Computed values

- InGaZnO4 (amorphous, low density, 4.75 g/cm³), O atom (bonded to 1 In and 2 Zn; 3.46 Å from the defect) at interstitial H (charge +1; as a hydroxyl; nearest metals In at 2.7 Å, In at 2.8 Å, Zn at 2.9 Å, In at 3.2 Å and In at 3.6 Å): LAK on r2SCAN geometries (remark: such values missed their lab check; a learned potential made the glass; includes a lasting rearrangement of the glass) quadrupole coupling C_Q of ¹⁷O 5.28 MHz